DFT results

When an O atom (neighbours Zn at 1.84 Å (which has 3 O), In at 2.09 Å (6 O), In at 2.11 Å (6 O); 3.0 Å from the defect) at an O vacancy (charge 0; the missing O was bonded to 1 In, 1 Ga and 2 Zn; nearest metals Ga at 1.7 Å, In at 1.8 Å, Zn at 2.5 Å, Zn at 2.6 Å and Ga at 3.4 Å) in a-InGaZnO$_{4}$ (cooling rate 270 K/ps) is calculated with r2SCAN with a full core hole (remark: such values missed their lab check; a learned potential made the glass), the ΔE$_{onset}$ (O K-edge XAS, relative to the same atom without the defect) is -0.11 eV and the O K-edge absorption centroid shift relative to the same atom without the defect is -0.10 eV.